Calculated properties

asymmetric 61.9° grain boundary (1 -5 5)/(-7 -1 1) (Σ17) in fcc Cu / r2SCAN + Landauer transport (remark: this method missed its lab check) / AR 0.145 fΩ m² / mean reflection coefficient for electrons arriving from the (1 -5 5) grain 15.6 % / mean reflection coefficient for electrons arriving from the (-7 -1 1) grain 12.8 % / Landauer conductance per unit area 0.9796 ×10¹⁵ S/m²
the reaction CH3NC(CH3)(O)NCH3* → CH3NC(CH3)O* + CH3N* on Ru(10-11) / optB88-vdW//rev-vdW-DF2 (remark: not checked against measurements) / ΔE of reaction with adsorbates at infinite separation -1.33 eV
beta-Ga2O3, Ag_Ga center, Ga site surrounded by 6 O atoms averaging 2.00 Å away, m_tot(q = 0) = 2 μB, m_tot(q = -1) = 1 μB / HSE06 (remark: such values missed their lab check) / relaxation energy in charge state 0, from the equilibrium geometry of charge state -1 0.98 eV / Huang–Rhys factor in charge state 0, starting from the geometry of charge state -1 21 / effective vibrational quantum ħΩ at charge 0 along the generalized coordinate Q between charge states 0 and -1 40 meV / relaxation energy in charge state -1, from the equilibrium geometry of charge state 0 1.03 eV / Huang–Rhys factor in charge state -1, starting from the geometry of charge state 0 24 / effective vibrational quantum ħΩ at charge -1 along the generalized coordinate Q between charge states 0 and -1 36 meV
a-InGaZnO (In:Ga:Zn = 4:1:1), O atom (bonded to 2 In and 2 Zn; 3.26 Å from the defect) at an O vacancy (charge +2; the missing O was bonded to 3 In and 1 Ga; nearest metals Ga at 1.6 Å, In at 2.1 Å, In at 2.5 Å, In at 2.8 Å and In at 3.3 Å) / LAK on r2SCAN geometries (remark: such values missed their lab check; a learned potential made the glass) / ¹⁷O quadrupole coupling constant (C_Q) -2.07 MHz
silicon-doped HfO2, antipolar orthorhombic phase (Pbca), dopant concentration 6.25% of cation sites, epitaxially strained to the (111) plane of the polar phase at -3% biaxial strain, in its own lowest-energy orientation, single Hf30Si2O64 SQS / PBEsol (remark: not checked against measurements) / calculated Eg (counting any defect levels) 3.9 eV
SiHMe3 adsorbed on bare MgO(100), molecular adsorption, coverage 0.71 nm⁻² / r2SCAN+rVV10 (remark: not checked against measurements) / adsorption energy, negative when adsorption is favourable -0.48 eV
YAl3N4 (yttrium aluminum nitride) [No. 8], In_Al center, ordered alloy, Wyckoff position 2a, coordinated by 4 N at an average distance of 1.96 Å / r²SCAN / Bader charge of the In atom in charge state 0 1.48 e / Bader charge of the In atom in charge state -2 0.53 e
the aqueous equilibrium [Co(C6H4O2)(H2O)4] ⇌ [Co(C6H4O2)(OH)(H2O)]⁻ + 2 H2O + H⁺, ligand, in any protonation state: catecholate / r2SCAN-D4/SMD//B3LYP-D4 with no outer waters and a literature proton hydration energy (remark: the same calculation in ωB97M-V/SMD missed its lab check; the method's mean absolute error on like measurements is 4.0 log units) / acid ionization constant (pK_a) at 25 °C 10.4
W(110) surface carrying 14.2 adsorbed oxygen atoms per nm², with no termination before adsorption, removal of one surface atom as WO2(g), 0.85 nm² slab cell / RPBE//r2SCAN+rVV10 (remark: not checked against measurements; an upper bound) / lowest removal energy found among the sites, with any ligands supplied by the surface 7.38 eV
Sn substituting for Al at the (211) twin boundary in θ-CuAl2, area per solute atom of 0.74 nm² / r²SCAN (remark: not checked against measurements) / impurity segregation energy at the most favourable site with respect to a substitutional lattice site in bulk CuAl2 (negative = exothermic) -0.12 eV
an O vacancy with added NH near the interface of amorphous Al2O3 on amorphous In3GaZn2O8, 0.4 Å into the amorphous In3GaZn2O8 from interface 1 / TASK (remark: one site in one model; a metastable level in HSE06; the glass itself may hold the carrier; the same calculation in HSE06 missed its lab check) / E(+2/+1) − EV, with EV of amorphous In3GaZn2O8 0.83 eV / E(+1/0) − EV, with EV of amorphous In3GaZn2O8 0.06 eV
a-InGaZnO4, O atom (neighbours Ga at 1.91 Å (which has 3 O), Zn at 2.02 Å (4 O), Zn at 2.07 Å (4 O), Zn at 2.08 Å (4 O); 2.74 Å from the defect) at an O vacancy (charge 0; the missing O was bonded to 2 Ga and 1 Zn; nearest metals Ga at 1.4 Å, Ga at 1.5 Å, Zn at 2.8 Å, In at 2.9 Å and In at 3.4 Å), convolved with a 1 eV broadening function, energies calibrated on the observed peak of ZnO / r2SCAN with half a core hole (remark: not checked against measurements; a learned potential made the glass; includes a lasting rearrangement of the glass) / absolute height of the 1st of 3 peaks in the oxygen K-edge absorption spectrum 1.05 Mb / maximum cross-section σ_max of O K-edge absorption peak 2 of 3 1.24 Mb / O K-edge XAS peak height (absolute cross section, 3rd of 3 peaks) 0.45 Mb
Σ21 (111) twist grain boundary in fluorite CoSi2 / r²SCAN (remark: not checked against measurements; may include another fault beside the boundary; a lower structure may exist) / separation energy 2.30 J m⁻²
Cu–Xe pair (neutral atoms, isolated), lowest-lying state found, unrestricted orbitals / scalar-relativistic r2SCAN / net number of unpaired electrons at 0.3 Å 1 / net number of unpaired electrons at 0.35 Å 1 / net number of unpaired electrons at 0.4 Å 1 / net number of unpaired electrons at 0.45 Å 3 / net number of unpaired electrons at 0.5 Å 3 / net number of unpaired electrons at 0.6 Å 1
amorphous Ga-Zn-O with Ga:Zn = 5:1, Ga atom (neighbours O at 1.84, 1.86, 1.87 and 1.89 Å; nearest metal Ga at 3.00 Å; 4.53 Å from the defect) at an O vacancy holding one H (charge 0; as H on metal; the missing O was bonded to 3 Ga; nearest metals Ga at 1.7 Å, Ga at 2.2 Å, Ga at 2.4 Å, Ga at 3.1 Å and Zn at 3.5 Å) / HSE06 on r2SCAN geometries (remark: not checked against measurements; a learned potential made the glass; this method's Ga and In couplings were 30 to 70% too small in two measured radicals; the isotropic part lacks core polarization; this form is never the stable one in HSE06) / Fermi contact term of the ⁶⁹Ga nucleus 83.0 MHz / ⁶⁹Ga hyperfine tensor principal component with the smallest absolute value 79.0 MHz / intermediate-magnitude principal value of the ⁶⁹Ga hyperfine tensor 79.0 MHz / largest-magnitude ⁶⁹Ga A-tensor principal component 89.0 MHz
step HF* + O* → OH* + F* on the (111) facet of Ir / harmonic transition-state theory on rev-vdW-DF2 (remark: this method missed its lab check on barriers; a lower minimum than the products' lies just after the saddle) / log10(k_rev/s⁻¹) at 300 °C, per site at unit coverages 13.1